DFT results

## gas-phase conversion of Rh(CH2CHCH2)3 to Rh(CH2CHCH2)2(SiHCl2) via silylation by SiH2Cl2 with release of CH3CHCH2
ωB97X-D3(BJ) results
new Rh–Si bond length in the first product: 2.25 angstrom
MBO of the newly formed Rh–Si bond in product 1: 0.93
q_Hirshfeld(Rh) in product 1: 0.23 e
r(H–C) for the bond formed in the second product: 1.10 angstrom
BO_Mayer(H–C) of the new bond in product 2: 0.96

## gas-phase conversion of Rh(CH2CHCH2)(CO)2 to Rh(SiH3)(CO)2 via silylation by SiH4 with release of CH3CHCH2
ωB97X-D3(BJ) results
new Rh–Si bond length in the first product: 2.29 angstrom
MBO of the newly formed Rh–Si bond in product 1: 1.06
q_Hirshfeld(Rh) in product 1: 0.07 e
r(H–C) for the bond formed in the second product: 1.10 angstrom
BO_Mayer(H–C) of the new bond in product 2: 0.96